Calculated properties

With DFT-r2SCAN, we obtain for Sr2Ge2Si (Cmcm, No. 63) a theoretical density of 4.48 g/cm3, an energy above the convex hull of competing phases of 38 meV atom⁻¹, a cohesion energy of 3.75 eV/atom and a total DOS at the Fermi energy of 0.31 per eV per atom.

With DFT-r2SCAN, we obtain for LaVAl2 (Cmcm) a theoretical density of 4.49 g/cm3, an energy above the convex hull of competing phases of 204 meV atom⁻¹, a cohesion energy of 4.18 eV/atom and a total DOS at the Fermi energy of 0.26 per eV per atom.

With DFT-r2SCAN, we obtain for Ta3Te5 (P21/m) a theoretical density of 8.26 g/cm3, an energy above the convex hull of competing phases of 41 meV atom⁻¹, a cohesion energy of 4.78 eV/atom and a total DOS at the Fermi energy of 0.43 per eV per atom.

With r2SCAN+rVV10, we obtain for CrNbRuSe6 (C2/m, No. 12) a theoretical density of 6.33 g/cm3, an energy above the convex hull of competing phases of 73 meV atom⁻¹, a cohesion energy of 4.40 eV/atom and a total DOS at the Fermi energy of 0.12 per eV per atom.

Calculations on Co3B2 (Cmc21, No. 36) with DFT-r2SCAN yield a theoretical density of 7.83 g/cm3, an energy above the convex hull of competing phases of 85 meV atom⁻¹, a cohesion energy of 5.46 eV/atom and a total DOS at the Fermi energy of 0.41 per eV per atom.

With DFT-r2SCAN, we obtain for Mg2IrO4 (Imma, No. 74) a theoretical density of 6.56 g/cm3, an energy above the convex hull of competing phases of 77 meV atom⁻¹ and a cohesion energy of 5.16 eV/atom.

With r2SCAN+rVV10, we obtain for Cu3NbTe4 (P3m1, No. 156) a theoretical density of 6.77 g/cm3, an energy above the convex hull of competing phases of 243 meV atom⁻¹, a cohesion energy of 3.73 eV/atom and a total DOS at the Fermi energy of 0.63 per eV per atom.

Calculations on ScIrS3 (R-3) with r2SCAN+rVV10 yield a theoretical density of 5.69 g/cm3, an energy above the convex hull of competing phases of 62 meV atom⁻¹ and a cohesion energy of 5.51 eV/atom.

With r2SCAN+U, we obtain for Ba6Ni3Sc2IrO18 (R-3m, No. 166) a theoretical density of 6.60 g/cm3.

With r2SCANh, we obtain for SrSb2 (P21/m) a theoretical density of 5.63 g/cm3 and an energy above the convex hull of competing phases of -1 meV atom⁻¹.

With r2SCAN+rVV10, we obtain for NiBTe3 (C2/m, No. 12) a theoretical density of 6.66 g/cm3, an energy above the convex hull of competing phases of 73 meV atom⁻¹, a cohesion energy of 3.82 eV/atom and a total DOS at the Fermi energy of 0.17 per eV per atom.

With r2SCAN+rVV10, we obtain for PtO(SO4) (P21/c) a theoretical density of 6.09 g/cm3 and a cohesion energy of 4.29 eV/atom.

Calculations on PtSnCO6 (P21, No. 4) with r2SCAN+rVV10 yield a theoretical density of 6.52 g/cm3, an energy above the convex hull of competing phases of 53 meV atom⁻¹ and a cohesion energy of 5.10 eV/atom.

Calculations on Al2MoTe4 (P422, No. 89) with r2SCAN+rVV10 yield a theoretical density of 5.24 g/cm3, an energy above the convex hull of competing phases of 112 meV atom⁻¹ and a cohesion energy of 3.70 eV/atom.

Calculations on chromic anhydride (CrO3) (Ama2, No. 40) with r2SCAN+rVV10 yield a theoretical density of 3.02 g/cm3 and a cohesion energy of 4.73 eV/atom. When CrO3 (Ama2) is measured, the density is 2.8 g/cm³ and the cohesive energy is 1733.6 kJ/mol (298.15 K, atomisation enthalpy at 298 K).

With r2SCAN+rVV10, we obtain for ZnRh2SnO6 (R3, No. 146) a theoretical density of 7.41 g/cm3, an energy above the convex hull of competing phases of 85 meV atom⁻¹ and a cohesion energy of 4.71 eV/atom.

Calculations on La3ZrN4 (C2/c, No. 15) with DFT-r2SCAN yield a theoretical density of 7.08 g/cm3, an energy above the convex hull of competing phases of 20 meV atom⁻¹, a cohesion energy of 6.20 eV/atom and a total DOS at the Fermi energy of 0.20 per eV per atom.

Calculations on GaTi2SiN5 (C2221, No. 20) with DFT-r2SCAN yield a theoretical density of 4.71 g/cm3, an energy above the convex hull of competing phases of 140 meV atom⁻¹, a cohesion energy of 5.76 eV/atom and a total DOS at the Fermi energy of 0.11 per eV per atom.

With DFT-r2SCAN, we obtain for Ti3CrCo4Si4 (Pmc21, No. 26) a theoretical density of 5.97 g/cm3, an energy above the convex hull of competing phases of 8 meV atom⁻¹, a cohesion energy of 5.25 eV/atom and a total DOS at the Fermi energy of 0.50 per eV per atom.

Calculations on Y3B (Pnma, No. 62) with DFT-r2SCAN yield a theoretical density of 4.56 g/cm3, an energy above the convex hull of competing phases of 152 meV atom⁻¹, a cohesion energy of 4.72 eV/atom and a total DOS at the Fermi energy of 0.31 per eV per atom.

Calculations on Mn2Al2O7 (P2/m, No. 10) with DFT-r2SCAN yield a theoretical density of 4.35 g/cm3, an energy above the convex hull of competing phases of 16 meV atom⁻¹ and a cohesion energy of 5.63 eV/atom.

Calculations on SiSeF8 (P-3, No. 147) with r2SCAN+rVV10 yield a theoretical density of 3.14 g/cm3, an energy above the convex hull of competing phases of -16 meV atom⁻¹ and a cohesion energy of 4.09 eV/atom.

Calculations on Mg4SnO5 (C2, No. 5) with r2SCAN+rVV10 yield a theoretical density of 4.38 g/cm3, an energy above the convex hull of competing phases of 131 meV atom⁻¹ and a cohesion energy of 5.08 eV/atom.

With r2SCAN+rVV10, we obtain for GaGeSb (Imm2, No. 44) a theoretical density of 5.52 g/cm3 and a cohesion energy of 3.39 eV/atom.

Calculations on Ni3Pd6Sb (P4/nmm, No. 129) with DFT-r2SCAN yield a theoretical density of 10.90 g/cm3, a cohesion energy of 4.23 eV/atom and a total DOS at the Fermi energy of 0.784 per eV per atom.

With r2SCAN+U+rVV10, we obtain for NiSn2O5 (Pm) a theoretical density of 6.78 g/cm3 and an energy above the convex hull of competing phases of 102 meV atom⁻¹.

Calculations on Cu3As2 (P2/m, No. 10) with r2SCAN+rVV10 yield a theoretical density of 7.15 g/cm3, an energy above the convex hull of competing phases of 38 meV atom⁻¹, a cohesion energy of 3.67 eV/atom and a total DOS at the Fermi energy of 0.24 per eV per atom.

With r2SCAN+rVV10, we obtain for Mn7As3 (C2/m, No. 12) a theoretical density of 6.88 g/cm3, an energy above the convex hull of competing phases of 126 meV atom⁻¹, a cohesion energy of 3.56 eV/atom and a total DOS at the Fermi energy of 0.55 per eV per atom.

Calculations on cubic perovskite strontium metasilicate with DFT-r2SCAN yield a theoretical density of 5.55 g/cm3 and a cohesion energy of 5.99 eV/atom. As measured, SrSiO3 (monoclinic, C2/c) has a density of 3.65 g/cm³.

With r2SCAN+U, we obtain for CoRh3O6 (R-3m, No. 166) a theoretical density of 6.91 g/cm3, an energy above the convex hull of competing phases of 223 meV atom⁻¹ and a total DOS at the Fermi energy of 0.22 per eV per atom.

With DFT-r2SCAN, we obtain for Ni3Pd5Ag (I4mm) a theoretical density of 10.87 g/cm3, an energy above the convex hull of competing phases of 29 meV atom⁻¹, a cohesion energy of 4.15 eV/atom and a total DOS at the Fermi energy of 0.94 per eV per atom.

With DFT-r2SCAN, we obtain for GaHfN2 (P63mc, No. 186) a theoretical density of 9.54 g/cm3, an energy above the convex hull of competing phases of 444 meV atom⁻¹, a cohesion energy of 5.56 eV/atom and a total DOS at the Fermi energy of 0.40 per eV per atom.